Simulation summary

formula; theory; remark; result
amorphous lanthanum yttrium aluminum oxynitride (La0.54Y0.24Al0.22O0.629N0.581); r²SCAN+rVV10; "a learned potential made the glass; this method failed its lab check; its conductivities tend to be low"; Allen–Feldman thermal conductivity κ_AF at T = 600 K 0.793 W/m·K
amorphous BCH (atomic ratio B:C:H = 45:37:18, 2.397 g/cm3); r²SCAN+rVV10; "a learned potential made the glass; the glass is under strong stress"; P 10.8 GPa